DFT results

an O vacancy with added H and F near the interface of amorphous SiO2 on amorphous InGaZnO4 (model 2), 6.6 Å into the amorphous InGaZnO4 from interface 1 by r2SCAN meta-GGA (remark: one site in one model; this method missed its lab check) → O–H bond length in charge state +2 1.024 Å, harmonic O-H stretch frequency at charge +2 2605 cm⁻¹, harmonic O–D stretching frequency, charge state +2 1896 cm⁻¹
V_O + 2H near the interface of a-Al<sub>2</sub>O<sub>3</sub> on bixbyite In<sub>2</sub>O<sub>3</sub>(001), distance to interface 1: 4.7 Å, bixbyite In<sub>2</sub>O<sub>3</sub> side by r2SCAN meta-GGA (remark: one site in one model; the passivant doesn't stay bonded at the defect; this method missed its lab check) → O–H bond length in charge state +4 0.975 Å, harmonic O-H stretch frequency at charge +4 3514 cm⁻¹, anharmonic O–H stretching frequency, charge state +4 3249 cm⁻¹, harmonic O–D stretching frequency, charge state +4 2558 cm⁻¹, anharmonic O-D stretch wavenumber at charge state +4 2419 cm⁻¹
In vacancy decorated with 3 H atoms near the amorphous Al<sub>2</sub>O<sub>3</sub>/amorphous In<sub>3</sub>GaZn<sub>2</sub>O<sub>8</sub> interface, d<sub>int</sub> = 2.3 Å (in a-In<sub>3</sub>GaZn<sub>2</sub>O<sub>8</sub>, from interface #1) by r2SCAN meta-GGA (remark: one site in one model; this method missed its lab check) → O–H bond length in charge state 0 0.997 Å, harmonic O-H stretch frequency at charge 0 2983 cm⁻¹, anharmonic O–H stretching frequency, charge state 0 2511 cm⁻¹, harmonic O–D stretching frequency, charge state 0 2172 cm⁻¹, anharmonic O-D stretch wavenumber at charge state 0 1929 cm⁻¹
O vacancy decorated with 2 H atoms near the amorphous HfO<sub>2</sub>/amorphous In<sub>2</sub>O<sub>3</sub> interface, d<sub>int</sub> = 1.0 Å (in a-HfO<sub>2</sub>, from interface #1) by r2SCAN meta-GGA (remark: one site in one model; the passivant doesn't stay bonded at the defect; this method missed its lab check) → O–H bond length in charge state +4 0.978 Å, harmonic O-H stretch frequency at charge +4 3535 cm⁻¹, anharmonic O–H stretching frequency, charge state +4 3321 cm⁻¹, harmonic O–D stretching frequency, charge state +4 2573 cm⁻¹, anharmonic O-D stretch wavenumber at charge state +4 2460 cm⁻¹
Al on In's site with added H near the interface of amorphous HfO2 on amorphous In3GaZn2O8, 1.5 Å into the amorphous In3GaZn2O8 from interface 1 by r2SCAN meta-GGA (remark: one site in one model; the passivant doesn't stay bonded at the defect; its depth differs with its charge; this method missed its lab check) → O–H bond length in charge state +1 1.006 Å, harmonic O-H stretch frequency at charge +1 2912 cm⁻¹, anharmonic O–H stretching frequency, charge state +1 2444 cm⁻¹, harmonic O–D stretching frequency, charge state +1 2120 cm⁻¹, anharmonic O-D stretch wavenumber at charge state +1 1882 cm⁻¹
substitutional germanium (Ge_Zn) with additional hydrogen near the a-Al<sub>2</sub>O<sub>3</sub>/a-InGaZn<sub>4</sub>O<sub>7</sub> heterointerface, d<sub>int</sub> = 2.3 Å (in a-InGaZn<sub>4</sub>O<sub>7</sub>, from interface #1) by r2SCAN meta-GGA (remark: one site in one model; its depth differs with its charge; this method missed its lab check) → O–H bond length in charge state +3 0.981 Å, harmonic O-H stretch frequency at charge +3 3409 cm⁻¹, anharmonic O–H stretching frequency, charge state +3 3133 cm⁻¹, harmonic O–D stretching frequency, charge state +3 2482 cm⁻¹, anharmonic O-D stretch wavenumber at charge state +3 2337 cm⁻¹
missing O atom with H added, near the boundary of amorphous HfO<sub>2</sub> on amorphous InGa<sub>3</sub>Zn<sub>2</sub>O<sub>8</sub>, d<sub>int</sub> = 0.7 Å (in a-InGa<sub>3</sub>Zn<sub>2</sub>O<sub>8</sub>, from interface #2) by r2SCAN meta-GGA (remark: one site in one model; the passivant doesn't stay bonded at the defect; its depth differs with its charge; this method missed its lab check) → O–H bond length in charge state +3 0.966 Å, harmonic O-H stretch frequency at charge +3 3708 cm⁻¹, anharmonic O–H stretching frequency, charge state +3 3507 cm⁻¹, harmonic O–D stretching frequency, charge state +3 2700 cm⁻¹, anharmonic O-D stretch wavenumber at charge state +3 2593 cm⁻¹
substitutional germanium (Ge_Ga) with additional hydrogen near the a-Al<sub>2</sub>O<sub>3</sub>/a-InGaZnO<sub>4</sub> heterointerface, d<sub>int</sub> = 2.2 Å (in a-InGaZnO<sub>4</sub>, from interface #1) by r2SCAN meta-GGA (remark: one site in one model; this method missed its lab check) → O–H bond length in charge state +2 0.988 Å, harmonic O-H stretch frequency at charge +2 3277 cm⁻¹, anharmonic O–H stretching frequency, charge state +2 2955 cm⁻¹, harmonic O–D stretching frequency, charge state +2 2385 cm⁻¹, anharmonic O-D stretch wavenumber at charge state +2 2218 cm⁻¹